When Ag2Cu2Cl7 [P-1] is calculated with r²SCAN+U+rVV10, the cell volume per atom is 24.1 Å³ per atom.

When Li3(SO3)(OH) [P21/m] is calculated with r²SCAN+rVV10, the cell volume per atom is 10.1 Å³ per atom.

We ran DFT (r2SCAN) on ScZr2Al [P4/mmm] and found that its cell volume per atom is 21.0 Å³ per atom.

When Ti5WRu6 [Immm] is calculated with DFT (r2SCAN), the cell volume per atom is 14.5 Å³ per atom.

We ran r²SCAN+rVV10 on TeO2F2 [P4/mmm] and found that its cell volume per atom is 17.9 Å³ per atom.

When YMg2Sb2 [P-3m1] is calculated with r²SCAN+rVV10, the cell volume per atom is 26.8 Å³ per atom.

We ran DFT (r2SCAN) on Sc8CoPd2 [C2/m] and found that its cell volume per atom is 20.5 Å³ per atom.

We ran DFT (r2SCAN) on V2Pd13 [P-1] and found that its cell volume per atom is 14.7 Å³ per atom.